Simulation summary

crystal & case & theory & remark & result \\
\hline
cubic Pd16S7(110)/cubic Ag(111) interface & - & r²SCAN+rVV10 & - & work of separation 2.20 J/m²; shortest distance across 2.54 Å; contact potential 0.45 eV \\
TiN(001)/TaN-ended ε-Fe2N-structured Ta2N(11−21) interface & - & r²SCAN+rVV10 & - & work of separation 3.39 J/m²; work of adhesion (at most twice the metal's surface energy) 3.39 J/m²; contact angle 26 degrees; spacing 2.07 Å \\
P-31m BaSb2O6(10-12) on Cmc21 Ge2ON2(110) & - & r²SCAN+rVV10 & - & work of separation 1.95 J/m²; shortest distance across 1.77 Å; interface dipole 0.28 eV \\
Si(001) covered by La5Si3, with Ir segregated at the interface & - & r2SCAN meta-GGA & - & interface energy -0.21 J/m² \\
MoTe2/PtS2 van der Waals heterostructure & - & r²SCAN+rVV10 with HSE06 band edges & - & electron barrier from the lower sheet into the upper 0.412 eV \\
TaN(10-10) (P-6m2) contact to cubic PbS(100) & - & r²SCAN+rVV10 with HSE06 band edges & this method failed a lab check: a barrier's change between two metals on one substrate & hole barrier 0.10 eV \\
B in place of Si at the interface of PdSi(001) on Si(111) & 1.3×10¹⁴ per cm² & r2SCAN meta-GGA & an idealized interface; this method failed its lab check & segregation energy (from the interior of Si) -0.48 eV; segregation energy (from the interior of PdSi) -1.12 eV; partition energy (inside PdSi less inside Si) 0.64 eV \\
diamond(110) covered by SrVO3 & - & r2SCAN meta-GGA & - & interface energy 3.37 J/m² \\
cubic CaS(100)/cubic GaN(100) interface & - & r²SCAN+rVV10 & - & work of separation 1.10 J/m²; shortest distance across 2.26 Å; interface dipole -0.34 eV \\
monoclinic Ga2O3(100) deposited on orthorhombic Zn2SnO4(001) [spinel (100)] & - & r²SCAN+rVV10 with HSE06 band edges & - & valence offset (film less substrate) -1.05 eV; conduction offset (film less substrate) 0.30 eV \\
Ga(010)/MnP-structured NiGe(011) interface & - & r²SCAN+rVV10 & this method failed its lab check & work of separation 2.02 J/m²; work of adhesion (at most twice the metal's surface energy) 2.02 J/m²; contact angle 58 degrees \\
I-42d CuGaSe2(110) on F-43m YPtSb(110) & - & r²SCAN+rVV10 & - & work of separation 1.16 J/m²; shortest distance across 2.39 Å; interface dipole 1.09 eV \\
tetragonal CdSnAs2(101) deposited on tetragonal AgAlTe2(101), lattice match 2 & - & r²SCAN+rVV10 & this method missed its lab check & valence offset (film less substrate) 0.42 eV; conduction offset (film less substrate) -1.15 eV \\
hexagonal CdBr2(0001) [4H polytype] deposited on cubic Mg3P2(110) & - & r²SCAN+rVV10 with HSE06 band edges & - & valence offset (film less substrate) -2.73 eV; conduction offset (film less substrate) -1.08 eV \\
tetragonal BaTe3(101)/cubic K2Se(111) interface & - & r²SCAN+rVV10 & - & work of separation 0.32 J/m²; shortest distance across 3.24 Å; interface dipole 1.26 eV \\
Si(001) covered by Ca2N & - & r2SCAN meta-GGA & - & interface energy 0.50 J/m² \\
BeTe(001) covered by Zr5Ge3 & - & r²SCAN with HSE06 band edges & this method failed its lab check & electron barrier 1.55 eV; hole barrier 0.86 eV \\
In in place of Ge at the interface of GaAs on Ge(001) & 1.55×10¹⁴ per cm² & HSE06 hybrid DFT & - & segregation energy (from the interior of Ge) -0.72 eV \\
a-Nd0.6Ga0.4O0.91N0.39/InP interface & - & r²SCAN with hybrid band edges & a learned potential made the glass; this method failed its lab check; 4f levels left out & electron barrier 1.635 eV; hole barrier 0.602 eV \\
F-43m ZnTe(110) on I-42d CuInTe2(110) & - & r²SCAN+rVV10 with dielectric-dependent hybrid r²SCAN band edges & - & valence offset (film less substrate) -0.59 eV \\
amorphous Sc0.9Zn0.1O1.45 on GaN & - & r²SCAN with hybrid band edges & a learned potential made the glass & hole barrier 0.863 eV \\
orthorhombic VB(010)/rhombohedral Bi2Se3(0001) interface & - & r²SCAN+rVV10 & this method failed a lab check: work of separation & work of separation 2.46 J/m² \\
tetragonal Co2B(110)/hexagonal PrBr3(11-20) interface & - & r²SCAN+rVV10 & this method failed a lab check: work of separation & work of separation 0.60 J/m² \\
P63mc Ru7B3(0001) on Pnma Cd2GeAs4(100) & - & r²SCAN+rVV10 & - & shortest distance across 2.38 Å; interface dipole 0.08 eV \\
tetragonal AgGaSe2(101)/trigonal BaZnO2(01-12) interface & - & r²SCAN+rVV10 & - & work of separation 1.31 J/m²; shortest distance across 1.82 Å; interface dipole 1.57 eV \\
tetragonal CdGeAs2(100) deposited on tetragonal MgGeAs2(100), lattice match 2 & - & HSE06 hybrid DFT & not checked against measurements & valence offset (film less substrate) 0.38 eV; conduction offset (film less substrate) -0.69 eV \\
Ba0.5Ca0.5SnO3/Ba0.5Pb0.5HfO3 heterojunction, (001) orientation, at the in-plane lattice constant of Ba0.5Pb0.5HfO3 & - & a dielectric-dependent hybrid+SOC & this method failed a lab check: barrier for electrons & electron barrier from the first layer into the second 1.879 eV \\
In0.3125Al0.3125Ga0.375Sb/GaSb heterojunction, (001) orientation, at the in-plane lattice constant of GaSb & - & HSE06+SOC & - & electron barrier from the first layer into the second -0.188 eV; hole barrier from the first layer into the second -0.033 eV; calculated first layer's gap 0.809 eV; calculated second layer's gap 0.589 eV \\
tetragonal HfSiO4(100) deposited on hexagonal CdS(10-10) & - & r²SCAN+rVV10 with HSE06 band edges & - & valence offset (film less substrate) -2.94 eV; conduction offset (film less substrate) 2.16 eV \\
cubic ZnAl2S4(111) deposited on rhombohedral Th3N4(0001) & - & r²SCAN+rVV10 with HSE06 band edges & - & valence offset (film less substrate) -0.51 eV; conduction offset (film less substrate) 0.67 eV \\
KTa0.25Sb0.75O3/LaAl0.25In0.75O3 on LaAl0.25In0.75O3(001) & - & a dielectric-dependent hybrid+SOC & - & hole barrier from the first layer into the second -0.495 eV; calculated first layer's gap 2.585 eV; calculated second layer's gap 5.284 eV \\
orthorhombic LaYO3(100)/cubic Ni(110) interface & - & r²SCAN+rVV10 & this method missed its lab check & electronic permittivity of the film along the normal 4.32 \\